Simulation summary

[r2SCAN+rVV10] unsupported (011) nanosheet comprising 12 cationic layers of orthorhombic Pca21-Hf₀.₅Zr₀.₅O₂, polar axis [001], Hf planes alternating with Zr planes, adsorbed F⁻ (positive face) and F on O sites (negative face), each at a coverage of 1 per 37 Å² (remark: not checked against measurements): surface stress f along the 5.25 Å cell axis (f > 0 for tension) = -0.04 N/m, in-plane surface stress normal to the 5.25 Å lattice vector (positive = tensile) = 3.74 N/m, surface shear stress magnitude along the 5.25 Å cell vector = 0.02 N/m
[r2SCAN+rVV10] free-standing (110) slab of monoclinic (P21/c) HfO₂ with 8 cation layers, HCl uptake: 1 per 38 Å² per face (remark: not checked against measurements): surface stress f along the 5.25 Å cell axis (f > 0 for tension) = -1.01 N/m, in-plane surface stress normal to the 5.25 Å lattice vector (positive = tensile) = 0.80 N/m, surface shear stress magnitude along the 5.25 Å cell vector = 0.12 N/m